First-principles data

HfRuAl5 (P4/mmm); r²SCAN; imaginary dielectric function ε<sub>2</sub> (interband only) at 3 eV 12; imaginary dielectric function ε<sub>2</sub> (interband only) at 5 eV 10